[PBE0-D3(BJ)] gas-phase reaction WBr6 + H2O → WBr5(OH) + HBr (remark: not checked against measurements): reaction enthalpy ΔHr at T = 298 K = 1.6 kJ mol⁻¹, ΔS(298 K, 1 bar) for the reaction = 24 J/(mol K)
[PBEsol on HSE06 geometries] monoclinic ZrO2 (space group P21/c), interstitial Zr, charge +1, spin 1/2, about C1 symmetry, nucleus: Zr with 7 O at 2.13 to 2.44 Å and 2 Zr at 2.57 to 2.76 Å, part of the defect and with the most spin (remark: not checked against measurements): CQ(⁹¹Zr) = -52.4 MHz
[DFT-r2SCAN] interstitial C near the interface of SiO2 on 4H-SiC(11-20), 0.8 Å into the amorphous SiO2 from interface 1, bonded to 1 C + 1 O at charge +2, bonded to 1 C + 1 O + 1 Si at charge 0 (remark: one site in one model; the same calculation in HSE06 missed its lab check): Fermi level above the 4H-SiC VBM at which charge states +2 and 0 have equal formation energy = 0.93 eV
[harmonic transition-state theory on r2SCAN+rVV10//rev-vdW-DF2] surface decomposition of SiClCH3* to SiCH3* + Cl* on the Si termination of TiSi2(111) in the C54 phase (remark: the same calculation in rev-vdW-DF2 missed its lab check on barriers): decadic logarithm of the forward rate coefficient in s⁻¹ at 200 °C = 7.4, decadic logarithm of the forward rate coefficient in s⁻¹ at 300 °C = 8.4, decadic logarithm of the forward rate coefficient in s⁻¹ at 400 °C = 9.1, log₁₀(k_−1/s⁻¹), reverse step, per site with θ = 1 for each reacting adsorbate, T = 300 °C = 9.7
[r2SCAN+rVV10 on rev-vdW-DF2 geometries] one Sc atom on free-standing monolayer 1H-NbS2 with two S vacancies, one in each face and as close as they can be (remark: this method missed its lab check; noisy, as this method makes the sheet falsely magnetic): transition-state energy for penetration relative to the free atom = -4.44 eV, energy of the penetration transition state referenced to the adatom on the pristine sheet = 2.25 eV
[HSE06+rVV10 on r2SCAN+rVV10 geometries] one Ca atom on free-standing monolayer 1H-WS2 with one W vacancy (remark: not checked against measurements; leaving the opening costs more): activation energy for penetration of the sheet from its lowest-energy site = 1.95 eV
[r2SCAN + T-matrix and Boltzmann transport] beta-Si3N4, aluminum substitutional on silicon, charge -1, no free-carrier scattering, averaged over directions (remark: this method missed its lab check on dopants that give free carriers; the defect's scattering is probably a little low; this method makes the pure crystal's conductivity far too high): phonon thermal conductivity at 300 K and a defect density of 1 × 10¹⁷ cm⁻³ = 205 W m-1 K-1, phonon thermal conductivity at 300 K and a defect density of 1 × 10¹⁸ cm⁻³ = 204 W m-1 K-1, κL at 300 K with 1 × 10¹⁹ defects/cm³ = 199 W m-1 K-1, lattice thermal conductivity κL (300 K, 1e20 defects/cm³) = 164 W m-1 K-1, κph (T = 300 K, n_def = 1 × 10²¹ cm⁻³) = 90.6 W m-1 K-1
[rev-vdW-DF2] SiClI on the Si-terminated (110) surface of Mo3Si: shortest silicon-silicon bond from adsorbate to surface = 2.38 angstrom, shortest Si-Mo distance (adsorbate Si, surface Mo) = 2.46 angstrom, shortest I-Mo distance (adsorbate I, surface Mo) = 2.96 angstrom, Cl–Si bond length in the adsorbate = 2.09 angstrom, Si–I bond length in the adsorbate = 2.63 angstrom